Calculated properties

formula & system & method & shortest Nb-Cl distance (center to ligand) [Å] & longest Nb-Cl distance (center to ligand) [Å] & Nb-P distance [Å] & smallest Cl-Nb-Cl angle [degrees] & largest Cl-Nb-Cl angle [degrees] & smallest Cl-Nb-P angle [degrees] \\
\hline
gaseous NbCl5(PMe3)⁻ & doublet, anion of: pentachloro(trimethylphosphine)niobium & ωB97X-D3(BJ) & 2.361 & 2.423 & 2.612 & 88 & 173 & 76 \\